DFT results

Q: What does DFT (r2SCAN) give for BaPtZnIn2 in P4/nmm?
A: The barium 5d density of states at the Fermi energy per eV per barium atom is 0.74, the platinum 5d density of states at the Fermi energy per eV per platinum atom is 0.28, the zinc 3d density of states at the Fermi energy per eV per zinc atom is 0.011, the indium 5s density of states at the Fermi energy per eV per indium atom is 0.055 and the indium 5p density of states at the Fermi energy per eV per indium atom is 0.77.

Q: What does DFT (r2SCAN) give for YPd2Ga in Pnma?
A: The yttrium 4d density of states at the Fermi energy per eV per yttrium atom is 0.79, the palladium 4d density of states at the Fermi energy per eV per palladium atom is 0.22, the gallium 4s density of states at the Fermi energy per eV per gallium atom is 0.067 and the gallium 4p density of states at the Fermi energy per eV per gallium atom is 0.66.

Task: estimate the r²SCAN+rVV10 result for La6Bi2As3Te in C2/m.
Answer: tellurium 5s density of states at the Fermi energy per eV per tellurium atom 0.001 and tellurium 5p density of states at the Fermi energy per eV per tellurium atom 0.043

Task: estimate the DFT (r2SCAN) result for MgPdSi in P2_1/c.
Answer: palladium 4d density of states at the Fermi energy per eV per palladium atom 0.14 and silicon 3p density of states at the Fermi energy per eV per silicon atom 0.35

Q: What does DFT (r2SCAN) give for Sc5HfIn6 in Immm?
A: The scandium 3d density of states at the Fermi energy per eV per scandium atom is 0.79, the hafnium 5d density of states at the Fermi energy per eV per hafnium atom is 0.68, the indium 5s density of states at the Fermi energy per eV per indium atom is 0.029 and the indium 5p density of states at the Fermi energy per eV per indium atom is 0.18.

Task: estimate the DFT (r2SCAN) result for Ba2PtSn in P2_1/m.
Answer: barium 5d density of states at the Fermi energy per eV per barium atom 0.12, platinum 5d density of states at the Fermi energy per eV per platinum atom 0.017, tin 5s density of states at the Fermi energy per eV per tin atom 0.009 and tin 5p density of states at the Fermi energy per eV per tin atom 0.058

Q: What does r²SCAN+U give for Ca2LaMn3O9 in Pnma?
A: The calcium 3d density of states at the Fermi energy per eV per calcium atom is 0.006, the lanthanum 5d density of states at the Fermi energy per eV per lanthanum atom is 0.006, the lanthanum 4f density of states at the Fermi energy per eV per lanthanum atom is 0.002, the manganese 3d density of states at the Fermi energy per eV per manganese atom is 0.35 and the oxygen 2p density of states at the Fermi energy per eV per oxygen atom is 0.076.

Q: What does DFT (r2SCAN) give for Pt8Cu2Ga in C2/m?
A: The platinum 5d density of states at the Fermi energy per eV per platinum atom is 0.78, the copper 3d density of states at the Fermi energy per eV per copper atom is 0.24, the gallium 4s density of states at the Fermi energy per eV per gallium atom is 0.051 and the gallium 4p density of states at the Fermi energy per eV per gallium atom is 0.16.

Q: What does DFT (r2SCAN) give for Ti2S3 in Cc?
A: The titanium 3d density of states at the Fermi energy per eV per titanium atom is 1.01 and the sulfur 3p density of states at the Fermi energy per eV per sulfur atom is 0.089.

Task: estimate the DFT (r2SCAN) result for Co2IrSi in F-43m.
Answer: cobalt 3d density of states at the Fermi energy per eV per cobalt atom 0.75, iridium 5d density of states at the Fermi energy per eV per iridium atom 0.40 and silicon 3p density of states at the Fermi energy per eV per silicon atom 0.16

Task: estimate the DFT (r2SCAN) result for SrFeTa2N4 in Cmcm.
Answer: strontium 4d density of states at the Fermi energy per eV per strontium atom 0.025, iron 3d density of states at the Fermi energy per eV per iron atom 0.32, tantalum 5d density of states at the Fermi energy per eV per tantalum atom 0.20 and nitrogen 2p density of states at the Fermi energy per eV per nitrogen atom 0.054

Q: What does DFT (r2SCAN) give for Rh4AgZn5 in P4/mmm?
A: The rhodium 4d density of states at the Fermi energy per eV per rhodium atom is 0.57, the silver 4d density of states at the Fermi energy per eV per silver atom is 0.027 and the zinc 3d density of states at the Fermi energy per eV per zinc atom is 0.015.

Task: estimate the DFT (r2SCAN) result for LaNi6Ge4 in P-6m2.
Answer: lanthanum 5d density of states at the Fermi energy per eV per lanthanum atom 0.66, lanthanum 4f density of states at the Fermi energy per eV per lanthanum atom 0.051, nickel 3d density of states at the Fermi energy per eV per nickel atom 0.65, germanium 4s density of states at the Fermi energy per eV per germanium atom 0.030 and germanium 4p density of states at the Fermi energy per eV per germanium atom 0.33

Task: estimate the DFT (r2SCAN) result for TiCo5 in Cmmm.
Answer: titanium 3d density of states at the Fermi energy per eV per titanium atom 0.46 and cobalt 3d density of states at the Fermi energy per eV per cobalt atom 0.58

Task: estimate the DFT (r2SCAN) result for CaPt3Ge2 in C2/m.
Answer: calcium 3d density of states at the Fermi energy per eV per calcium atom 0.21, platinum 5d density of states at the Fermi energy per eV per platinum atom 0.29, germanium 4s density of states at the Fermi energy per eV per germanium atom 0.037 and germanium 4p density of states at the Fermi energy per eV per germanium atom 0.33

Q: What does DFT (r2SCAN) give for Ce2CoIn8 in P4/mmm?
A: The cerium 5d density of states at the Fermi energy per eV per cerium atom is 0.43, the cerium 4f density of states at the Fermi energy per eV per cerium atom is 0.76, the cobalt 3d density of states at the Fermi energy per eV per cobalt atom is 0.89, the indium 5s density of states at the Fermi energy per eV per indium atom is 0.056 and the indium 5p density of states at the Fermi energy per eV per indium atom is 0.22.

Task: estimate the r²SCAN+U result for BaTbMn2O6 in P2_1/c.
Answer: barium 5d density of states at the Fermi energy per eV per barium atom 0.003, terbium 5d density of states at the Fermi energy per eV per terbium atom 0.010, manganese 3d density of states at the Fermi energy per eV per manganese atom 0.32 and oxygen 2p density of states at the Fermi energy per eV per oxygen atom 0.076

Q: What does DFT (r2SCAN) give for Sr2CaPd9 in R-3m?
A: The strontium 4d density of states at the Fermi energy per eV per strontium atom is 0.13, the calcium 3d density of states at the Fermi energy per eV per calcium atom is 0.12 and the palladium 4d density of states at the Fermi energy per eV per palladium atom is 0.95.

Task: estimate the DFT (r2SCAN) result for EuIrGe2 in Cmcm.
Answer: europium 5d density of states at the Fermi energy per eV per europium atom 0.47, europium 4f density of states at the Fermi energy per eV per europium atom 1.07, iridium 5d density of states at the Fermi energy per eV per iridium atom 0.49, germanium 4s density of states at the Fermi energy per eV per germanium atom 0.042 and germanium 4p density of states at the Fermi energy per eV per germanium atom 0.34

Q: What does DFT (r2SCAN) give for Y12MgFe6 in Im-3?
A: The yttrium 4d density of states at the Fermi energy per eV per yttrium atom is 0.98 and the iron 3d density of states at the Fermi energy per eV per iron atom is 0.51.

Q: What does DFT (r2SCAN) give for SrCuGe2 in Cmcm?
A: The strontium 4d density of states at the Fermi energy per eV per strontium atom is 0.28, the copper 3d density of states at the Fermi energy per eV per copper atom is 0.14, the germanium 4s density of states at the Fermi energy per eV per germanium atom is 0.042 and the germanium 4p density of states at the Fermi energy per eV per germanium atom is 0.36.

Task: estimate the DFT (r2SCAN) result for CaRh2PdC in P4/mmm.
Answer: calcium 3d density of states at the Fermi energy per eV per calcium atom 0.064, rhodium 4d density of states at the Fermi energy per eV per rhodium atom 0.14, palladium 4d density of states at the Fermi energy per eV per palladium atom 0.17 and carbon 2p density of states at the Fermi energy per eV per carbon atom 0.18

Task: estimate the DFT (r2SCAN) result for Ba2Ga7Si in P-4m2.
Answer: barium 5d density of states at the Fermi energy per eV per barium atom 0.17, gallium 4s density of states at the Fermi energy per eV per gallium atom 0.038, gallium 4p density of states at the Fermi energy per eV per gallium atom 0.19 and silicon 3p density of states at the Fermi energy per eV per silicon atom 0.25

Q: What does DFT (r2SCAN) give for phi-AgIn2?
A: The silver 4d density of states at the Fermi energy per eV per silver atom is 0.054, the indium 5s density of states at the Fermi energy per eV per indium atom is 0.10 and the indium 5p density of states at the Fermi energy per eV per indium atom is 0.39.

Task: estimate the DFT (r2SCAN) result for La3YAg2 in Pmc21.
Answer: lanthanum 5d density of states at the Fermi energy per eV per lanthanum atom 1.08, lanthanum 4f density of states at the Fermi energy per eV per lanthanum atom 0.12, yttrium 4d density of states at the Fermi energy per eV per yttrium atom 1.07 and silver 4d density of states at the Fermi energy per eV per silver atom 0.068

Q: What does DFT (r2SCAN) give for ZrAl2Si in I4/mmm?
A: The zirconium 4d density of states at the Fermi energy per eV per zirconium atom is 0.75, the aluminum 3p density of states at the Fermi energy per eV per aluminum atom is 0.11 and the silicon 3p density of states at the Fermi energy per eV per silicon atom is 0.45.

Task: estimate the DFT (r2SCAN) result for Mn22AlC6 in Fm-3m.
Answer: manganese 3d density of states at the Fermi energy per eV per manganese atom 0.71, aluminum 3p density of states at the Fermi energy per eV per aluminum atom 0.23 and carbon 2p density of states at the Fermi energy per eV per carbon atom 0.11

Task: estimate the DFT (r2SCAN) result for Mg4NiCu in P6_222.
Answer: nickel 3d density of states at the Fermi energy per eV per nickel atom 0.49 and copper 3d density of states at the Fermi energy per eV per copper atom 0.052

Q: What does DFT (r2SCAN) give for ZrCo2Sn2 in Pmmn?
A: The zirconium 4d density of states at the Fermi energy per eV per zirconium atom is 0.34, the cobalt 3d density of states at the Fermi energy per eV per cobalt atom is 0.38, the tin 5s density of states at the Fermi energy per eV per tin atom is 0.025 and the tin 5p density of states at the Fermi energy per eV per tin atom is 0.18.

Q: What does DFT (r2SCAN) give for V2CrGa in Ama2?
A: The vanadium 3d density of states at the Fermi energy per eV per vanadium atom is 0.81, the chromium 3d density of states at the Fermi energy per eV per chromium atom is 0.69, the gallium 4s density of states at the Fermi energy per eV per gallium atom is 0.025 and the gallium 4p density of states at the Fermi energy per eV per gallium atom is 0.23.

Task: estimate the DFT (r2SCAN) result for LaSc2Co9 in R-3m.
Answer: lanthanum 5d density of states at the Fermi energy per eV per lanthanum atom 0.47, lanthanum 4f density of states at the Fermi energy per eV per lanthanum atom 0.13, scandium 3d density of states at the Fermi energy per eV per scandium atom 0.43 and cobalt 3d density of states at the Fermi energy per eV per cobalt atom 1.01

Task: estimate the DFT (r2SCAN) result for Rh7Al in Fm-3m.
Answer: rhodium 4d density of states at the Fermi energy per eV per rhodium atom 0.93 and aluminum 3p density of states at the Fermi energy per eV per aluminum atom 0.10